First-principles data

silanol-terminated SiO$_{2}$ (α-cristobalite, (101) face) with 4.9 single ≡Si–OH sites per nm², C atom (in C2H8NSi; bonded to 3 H and N; one of 2 alike) of the adsorbed product of the step O-SiH(NMe2)2* → O-SiH2(NMe2)* + MeN=CH2 (earlier: SiH(NMe2)3 binds at O-H and loses NMe2 as HNMe2), surface concentration Γ = 0.61 nm⁻²
functional: r²SCAN+rVV10
remark: the product may have lower forms
shortest C-H bond distance: 1.09 Å
max. C-H bond distance: 1.10 Å
d_C-N: 1.47 Å
height along the surface normal, measured from the adsorbate-free slab's topmost heavy atom: 1.7 Å